Computed values

With r2SCAN+rVV10, we obtain for monoclinic NdBrF₂ (P2₁/m) a mass density of 5.88 g cm⁻³ and an energy above the lowest-energy combination of other phases of 30 meV per atom.
Calculations on half-Heusler SnPtHf with r2SCAN+rVV10 yield a mass density of 12.93 g cm⁻³, an energy above the lowest-energy combination of other phases of -221 meV per atom and a cohesive energy (E_coh) of 6.51 eV atom⁻¹.
With r2SCAN+rVV10, we obtain for tetragonal HgAgLiI₄ (I4̄) a mass density of 5.44 g cm⁻³, an energy above the lowest-energy combination of other phases of 9 meV per atom and a cohesive energy (E_coh) of 2.22 eV atom⁻¹.
Calculations on triclinic Mn₅OF₁₁ (P1) with r2SCAN+U yield a mass density of 3.65 g cm⁻³ and an energy above the lowest-energy combination of other phases of 63 meV per atom.
With r2SCAN, we obtain for Sr6In2N (P-1) a mass density of 4.09 g cm⁻³, an energy above the lowest-energy combination of other phases of -9 meV per atom, a cohesive energy (E_coh) of 2.80 eV atom⁻¹ and a D(EF) of 0.26 per eV per atom.
With r2SCAN, we obtain for hexagonal Cu₂Nb (P6/mmm) a mass density of 9.02 g cm⁻³, an energy above the lowest-energy combination of other phases of -19 meV per atom, a cohesive energy (E_coh) of 4.75 eV atom⁻¹ and a D(EF) of 0.25 per eV per atom.
With optB86b-vdW, we obtain for trigonal iridium ditelluride (P3̄m1) a mass density of 10.10 g cm⁻³, an energy above the lowest-energy combination of other phases of 25 meV per atom and a D(EF) of 0.61 per eV per atom. As measured, it has a density of 10.3 g/cm³ (X-ray density).
With r2SCAN, we obtain for brezinaite (Cr₃S₄) a mass density of 4.03 g cm⁻³, an energy above the lowest-energy combination of other phases of -11 meV per atom, a cohesive energy (E_coh) of 4.20 eV atom⁻¹ and a D(EF) of 0.19 per eV per atom. In the lab, Cr3S4 (C2/m) shows a density of 4.158 g/cm³ (x-ray).
With r2SCAN, we obtain for cubic SnCa₆O₈ (Fm3̄m) a mass density of 3.75 g cm⁻³, an energy above the lowest-energy combination of other phases of 14 meV per atom and a cohesive energy (E_coh) of 5.54 eV atom⁻¹.
Calculations on hexagonal Fe₂Lu (P6₃/mmc) with r2SCAN yield a mass density of 10.06 g cm⁻³, an energy above the lowest-energy combination of other phases of 20 meV per atom, a cohesive energy (E_coh) of 4.60 eV atom⁻¹ and a D(EF) of 0.97 per eV per atom.
With r2SCAN, we obtain for orthorhombic ZrIr₂Si (Pnma) a mass density of 13.45 g cm⁻³, an energy above the lowest-energy combination of other phases of 45 meV per atom, a cohesive energy (E_coh) of 7.13 eV atom⁻¹ and a D(EF) of 0.54 per eV per atom.
With r2SCAN+D4, we obtain for orthorhombic Nb₂AsS₁₀ (P2₁2₁2) a mass density of 2.87 g cm⁻³ and an energy above the lowest-energy combination of other phases of 28 meV per atom.
With r2SCAN, we obtain for tetragonal GaHg₂AgTe₄ (I4̄2m) a mass density of 6.84 g cm⁻³, an energy above the lowest-energy combination of other phases of 3 meV per atom and a cohesive energy (E_coh) of 2.23 eV atom⁻¹.
With r2SCAN, we obtain for Ti4Rh3 (R-3) a mass density of 8.01 g cm⁻³, an energy above the lowest-energy combination of other phases of 37 meV per atom, a cohesive energy (E_coh) of 5.72 eV atom⁻¹ and a D(EF) of 0.90 per eV per atom.
With r2SCAN, we obtain for monoclinic MoYN₃ (C2/c) a mass density of 5.06 g cm⁻³, an energy above the lowest-energy combination of other phases of -63 meV per atom and a cohesive energy (E_coh) of 5.94 eV atom⁻¹.
Calculations on beta-diniobium nitride (P3̄1m) with r2SCAN yield a mass density of 8.21 g cm⁻³, an energy above the lowest-energy combination of other phases of -149 meV per atom, a cohesive energy (E_coh) of 6.94 eV atom⁻¹ and a D(EF) of 0.37 per eV per atom. As measured, Nb2N (phase not stated) has a density of 8.31 g/cm³ (X-ray).
Calculations on rhombohedral BaHfB₂O₆ (R3̄c) with PBEsol yield a mass density of 5.59 g cm⁻³ and an energy above the lowest-energy combination of other phases of -2 meV per atom.
Calculations on tetragonal AlGa₄Ir (I4/mcm) with r2SCAN yield a mass density of 8.30 g cm⁻³, an energy above the lowest-energy combination of other phases of 21 meV per atom, a cohesive energy (E_coh) of 4.02 eV atom⁻¹ and a D(EF) of 0.39 per eV per atom.
Calculations on tetragonal Mn₂RaAs₂ (I4/mmm) with r2SCAN yield a mass density of 6.62 g cm⁻³, an energy above the lowest-energy combination of other phases of -194 meV per atom and a cohesive energy (E_coh) of 3.68 eV atom⁻¹.
With vdW-DF3-opt2, we obtain for Mg2In2Se4S (P-3m1) a mass density of 4.62 g cm⁻³ and an energy above the lowest-energy combination of other phases of 36 meV per atom.
With r2SCAN, we obtain for cubic Pb₂Mg₃Li (Pn3̄m) a mass density of 5.22 g cm⁻³, an energy above the lowest-energy combination of other phases of 46 meV per atom, a cohesive energy (E_coh) of 2.24 eV atom⁻¹ and a D(EF) of 0.43 per eV per atom.
With r2SCAN, we obtain for WGe2 (Pnma) a mass density of 11.58 g cm⁻³, an energy above the lowest-energy combination of other phases of 69 meV per atom, a cohesive energy (E_coh) of 5.17 eV atom⁻¹ and a D(EF) of 0.11 per eV per atom. In experiments on WGe2 (MoSi2 type, I4/mmm), the density is 12.1 g/cm³ (X-ray density, Ge-rich limit of homogeneity range, X-ray powder diffraction).
With r2SCAN, we obtain for monoclinic Ti₂K₆O₇ (P2₁/c) a mass density of 2.57 g cm⁻³, an energy above the lowest-energy combination of other phases of 3 meV per atom and a cohesive energy (E_coh) of 4.71 eV atom⁻¹.
Calculations on trigonal AlInS₂ (P3m1) with vdW-DF-cx yield a mass density of 3.29 g cm⁻³ and an energy above the lowest-energy combination of other phases of 150 meV per atom.